Calculated properties

Q: What does r²SCAN give for Pt4Bi3SbAs4 (R3)?
A: The ρ_calc is 11.81 g/cc, the mean nearest-neighbor separation is 2.593 angstrom, the a-axis length is 8.941 angstrom, the c is 11.15 angstrom, the avg. distance from Sb to its 4 NNs is 2.680 angstrom and the avg. distance from Bi to its 4 NNs is 2.748 angstrom.

Task: estimate the AM05 result for a Ba-for-La substitution (BaLa) in LaO₆OsRb₂ (Fm-3m) (site fraction 1/4).
Answer: DOS within ~0.4 eV of E_F 0.384 states/eV per atom

Q: What does SCAN give for W4MoSi10 (Immm)?
A: The DOS within ~0.4 eV of E_F is 0.092 states/eV per atom.

Task: estimate the HSE06 result for the neutral Mg vacancy (VMg) (next to 3 Rh) in Ba₄CuMg₂Rh (P-6m2) (supercell of 32 atoms).
Answer: DOS within ~0.4 eV of E_F 0.658 states/eV per atom